{"compound": "Ca:ZrO2 in the antipolar Pbca phase, 3.12 cation% Ca, with compensating V_O on 1.56% of O sites", "system": "clamped to the polar phase's (111) plane at +1% biaxial strain, in its own lowest orientation, one quasi-random Zr31CaO63 cell", "method": "r²SCAN+rVV10", "effective coordination number (ECN) of Ca": 6.1, "mean bond distance of Ca to its bonded neighbours [Å]": 2.323, "effective coordination number (ECN) of Zr": 6.7, "mean bond distance of Zr to its bonded neighbours [Å]": 2.154, "effective coordination number (ECN) of O": 3.4, "mean bond distance of O to its bonded neighbours [Å]": 2.155}